Computed values

Crystal  Symmetry  Case  Functional  Result
TiSn3O8  Immm  -4.5% uniaxial strain along [100]  rigid-ion Morse (force field)  energy difference ΔE with respect to the unstrained lattice 28.86 meV per atom; uniaxial stress σ (positive in tension) -18.07 GPa
Ba2InAsO6  P4/mmm  -  PET-OMat-S (machine-learned potential)  bulk modulus K 111 GPa
KLaTi2O6  Amm2  -  SevenNet-0 (machine-learned potential)  formation enthalpy -3.09 eV atom⁻¹
Zr3N2O3  Cmcm  ε_[001] = -1%, uniaxial  GGA-PBE  calculated direct band gap 3.007 eV